DFT results

Si-site S at the junction of amorphous Ti0.50(Si,Ge)0.50 with Si0.5Ge0.5 (wide sample no. 3, plane 4, site no. 3, local environment: 2 Ge, 2 Si) by HSE06+SOC -> bulk-to-site segregation energy -1.39 eV, change in electron barrier height (ΔΦB,n) -0.367 eV
Si-site B impurity in the amorphous overlayer of Ti0.50(Si,Ge)0.50/Si0.5Ge0.5 contact sample #18 (site #1, neighbors Ti ×1, Ge ×3, Si ×1) by HSE06+SOC -> bulk-to-site segregation energy -0.0707 eV, change in electron barrier height (ΔΦB,n) 0.119 eV
substitutional As on Si site 1 (3 Ti, 2 Ge and 1 Si neighbors) in plane 1 of the amorphous Ti0.62(Si,Ge)0.38/Si0.5Ge0.5 interface (sample 3) by r2SCAN (VASP, relaxed) -> bulk-to-site segregation energy -1.30 eV, change in electron barrier height (ΔΦB,n) -0.0925 eV, change in volume relative to the undoped structure 2.03 Å³
Al for Si in plane 2 (site 3, with 4 Si as neighbours) at a contact of amorphous Ti0.33Si0.67 on Si, sample 1 by r2SCAN (VASP, unrelaxed) -> bulk-to-site segregation energy -0.837 eV, change in electron barrier height (ΔΦB,n) 0.283 eV
amorphous Ti0.62(Si,Ge)0.38 contact to Si0.5Ge0.5 with C substituting for Si in the film (site 2 of sample 1, neighbours: 5 Ti, 2 Ge) by r2SCAN (VASP, relaxed) -> bulk-to-site segregation energy -1.53 eV, change in electron barrier height (ΔΦB,n) -0.0285 eV, change in volume relative to the undoped structure -2.29 Å³
indium dopant replacing silicon at site 1 of atomic plane 3 (coordinated by 4 Si) at the interface between silicon and amorphous Ti0.50Si0.50, sample 7 by HSE06+SOC -> bulk-to-site segregation energy -0.945 eV, change in electron barrier height (ΔΦB,n) 0.403 eV
B for Si in plane 2 (site 1, with 4 Si as neighbours) at a contact of amorphous Ti0.50Si0.50 on Si, sample 14 by PET-MAD (a learned potential, unrelaxed) -> bulk-to-site segregation energy -0.128 eV
Sb for Si in plane 2 (site 1, with 2 Ge and 2 Si as neighbours) at a contact of amorphous Ti0.50(Si,Ge)0.50 on Si0.5Ge0.5, wide sample 5 by r2SCAN (VASP, relaxed) -> bulk-to-site segregation energy -0.804 eV, change in electron barrier height (ΔΦB,n) -0.113 eV, change in volume relative to the undoped structure 7.86 Å³
P dopant occupying Si site 8 in the amorphous Ti0.50Si0.50 contact film on Si (wide sample 4, neighboring atoms: 4 Ti and 5 Si) by HSE06+SOC -> bulk-to-site segregation energy -0.784 eV, change in electron barrier height (ΔΦB,n) 0.0606 eV
arsenic dopant replacing silicon at site 1 of atomic plane 5 (coordinated by 4 Si) at the interface between silicon and amorphous Mo0.33Si0.67, sample 1 by r2SCAN (VASP, relaxed, k points: 6) -> bulk-to-site segregation energy -0.39 eV, change in electron barrier height (ΔΦB,n) -0.765 eV, change in volume relative to the undoped structure 1.82 Å³
Sb for Si in plane 3 (site 3, with 4 Si as neighbours) at a contact of amorphous Co0.50Si0.50 on Si, sample 2 by HSE06+SOC -> bulk-to-site segregation energy -0.895 eV, change in electron barrier height (ΔΦB,n) -0.734 eV
antimony dopant replacing silicon at site 1 of atomic plane 4 (coordinated by 4 Si) at the interface between silicon and amorphous Ni0.50Si0.50, sample 1 by r2SCAN (VASP, relaxed, k points: 4, spin orbit: False) -> bulk-to-site segregation energy -0.285 eV, change in electron barrier height (ΔΦB,n) -0.715 eV, change in volume relative to the undoped structure 7.17 Å³